Computed values

crystal, symmetry, theory, remark, energy of mixing from Ca2SiSe4 and Ca2SiTe4 in the Cmmm structure [meV/atom]
orthorhombic Ca2SiTe2Se2, Cmmm, PBEsol+D3(BJ), doubtful: it includes the strain energy of another functional's geometry, 60.86